Crystal  System  Method  Remark  Distance from the attacked W to the leaving O [Å]  Distance from the attacked W to the molecule's O [Å]  Distance from the molecule's O to the transferred H [Å]  Distance from the leaving O to the transferred H [Å]
amorphous WO3  reaction W-O + H2O → W-OH + H-O of one molecule with one W-O bond, at one 1.69 Å bond picked as typical, with the attacked W bonded to 5 O, and the leaving O to 1 W, with the molecule beside it, before it reacts  r2SCAN+rVV10  a learned potential made the glass; its cells are open ones, with large voids  1.71  2.25  0.97  2.41